Computed values

B3-type AlN with cation-site occupancies of 12.5% Sr and 12.5% Ge (relaxed lattice parameters and positions (zero stress), one Al36Sr6Ge6N48 SQS, no configurational averaging) was studied in LDA (remark: the same calculation in HSE06 missed its lab check), where its calculated band gap (counting any defect levels) equals 1.77 eV.
Within r²SCAN, a carbon-on-oxygen substitution in wurtzite ZnO (space group P6_3mc, hexagonal) (spin magnetic moments of 0 and 1 μB in charge states +4 and +3, respectively) (remark: the same atoms are lower as another defect; one charge is never the lowest (negative U); an unsure charge correction; this method missed its lab check) is found to have a transition level above valence band (+4/+3) of 0.33 eV and a transition level below conduction band (+4/+3) of 0.93 eV.
Within PBE0-D3(BJ)/SMD//B3LYP-D4 with 12 explicit outer waters, the aqueous-phase conversion of [Pd(C2HO4)(H2O)3]⁺ to [Pd(C2O4)(H2O)2] with release of H2O and H⁺ (ligand, in any protonation state: oxalate) (remark: the same calculation in ωB97M-V/SMD missed its lab check; the method's mean absolute error on like measurements is 2.2 log units) is found to have a pKa at 25 °C of -4.4.
a 180°-twisted heterobilayer of MgCl2 atop SnS2 with the stacking sequence AbC BaC (sites labeled bottom to top, uppercase for anions and lowercase for cations, strained to the same lattice parameter) was studied in HSE06-D3(BJ) on r2SCAN+rVV10 geometries (remark: not checked against measurements), where its electrostatic potential step (vacuum above minus below) equals 78.7 mV.
An aluminum interstitial defect in HfC (space group Fm-3m, cubic) was studied in optB86b-vdW on r2SCAN geometries (remark: not checked against measurements), where its solution energy (against bulk Al) equals 6.32 eV.
the reaction of WO(NH2)3Cl with NH3 to form WO(NH2)4 and HCl in the gas phase was studied in r2SCAN-D4//ωB97X-D3(BJ) (remark: the same calculation in ωB97M-V missed its lab check on transition metals' reaction enthalpies), where its reaction enthalpy at 298 K equals 97.6 kJ/mol.
The zinc-calcium pair (Zn(Al)–Ca(Al)) in α-Al2O3 (charge -1, spin 1/2, about C1 symmetry, nucleus: Al with 6 O at 1.85 to 1.96 Å, 1.91 Å from the atom with the most spin) was studied in HSE06 (remark: the isotropic part lacks core polarization), where its principal ²⁷Al hyperfine value (smallest in size) equals -6.24 MHz, its principal ²⁷Al hyperfine value (middle in size) equals -12.3 MHz and its principal ²⁷Al hyperfine value (largest in size) equals -12.3 MHz.
Within rev-vdW-DF2, Hf(HCl)Cp(NH) adsorbed on Hf/N-terminated HfN(100) (remark: this method missed its lab check; some starts fell apart, so it may be short-lived) is found to have a formation energy (against Hf(s), CH4(g), HCl(g), NH3(g) and H2(g)) of 3.39 eV.
A C atom (bonded to 2 O and C) of intact adsorbed CF3COOH on pristine (101) facet of anatase TiO2 (surface coverage 0.86 nm⁻²) was studied in r2SCAN on r2SCAN+rVV10 geometries (remark: less sure, as electrons probably drifted into a level that the hole pulls down), where its Bader charge of C (with the core hole, counting its charge) equals 0.62 e and its adsorbate's gain of Bader electrons with the core hole (which overstates the charge transfer) equals 0.28.
Within HSE06, an O vacancy near the interfaces of ZrO2 over SiO2 on Si(001) (amorphous SiO2 at its second interface with ZrO2 (interface 3), 1.7 Å into the SiO2, Si coordination 2) (remark: one site in one model; one charge is only metastable; includes a wider rearrangement of the stack; not converged with the cell's size; this method missed its lab check; includes rebonding) is found to have a mass-weighted displacement ΔQ between the charge states (+2/+1) of 22.3 amu^½ Å.
A pair of boron and carbon interstitials in Ru (space group P6_3/mmc, hexagonal) (pair at 2.74 Å in a cell of 96 lattice sites, bridged by 2 host atoms, 6 Ru in the first shell of B, 6 in that of C) was studied in RPBE on rescaled r2SCAN geometries (remark: not checked against measurements; may not be converged with the cell's size), where its binding energy (positive if they attract) equals -0.204 eV.
the reactant adduct in the vapor-phase protolysis step Ti(OH)I3 + H2O → Ti(OH)2I2 + HI (singlet spin state) was studied in ωB97X-D3(BJ), where its H-I distance (bond that the reaction forms) equals 2.74 Å and its H-I Mayer bond order (bond that the reaction forms) equals 0.04.
Within GGA-PBEsol, the band of the antisymmetric Si-O stretch of O bonded to two Si (one mode per cell) at the reacting site after the step O-SiMe3* + SiCl4 → O-SiCl3* + SiMe3Cl (earlier: SiMe3(NMe2) binds at O-H and loses NMe2 as HNMe2) on alpha-cristobalite SiO2 (101) surface carrying 4.9 × 10¹⁴ single silanols/cm² (lateral cell size 1.6 nm²) (remark: not checked against measurements; the product may have lower forms) is found to have an infrared intensity (per cell, field normal to the surface) of 390 km/mol.
a free-standing (111) film of 6 cation layers cut from monoclinic (P21/c) Hf0.5Zr0.5O2 (Hf and Zr in alternate planes, bare, doped with 2 Gd for Hf and 1 O vacancy per 49 Å² cell, dopants in the outermost cation layer) was studied in r2SCAN+rVV10 (remark: this method missed its lab check), where its segregation energy from the film's middle (negative if favorable) equals -1.116 eV per Gd.
Within HSE06 ΔSCF, a Si atom (bonded to 4 O at 1.56 to 1.66 Å; 3.5 Å from the defect's centre; 0.9 Å into the amorphous SiO2 from the interface) at an O vacancy with 2 Al in place of Hf and Zr beside it (charge +2; 1.2 Å into the orthorhombic Hf0.5Zr0.5O2 from the interface) in a stack of Hf0.5Zr0.5O2 (orthorhombic, (100) orientation) on SiO2 (amorphous) (remark: atoms' shifts narrowly missed their lab check; one small model of the interface; the alloy is an ordered stand-in; the frozen core made Si's shifts 12% too large in test molecules) is found to have a core-level Si 2p binding-energy shift (relative to the mean line inside the amorphous SiO2 without the defect) of 0.57 eV.
Within HSE06 on r2SCAN geometries, AlAs (space group F-43m) doped with Ge to 1.4×10²¹ cm⁻³ (6.25% substitution of As) (neutral dopants arranged periodically, fixed undoped r2SCAN cell, without spin-orbit interaction) (remark: not checked against measurements) is found to have a number of free holes per dopant of 1 and a calculated band gap of the undoped host of 2.085 eV.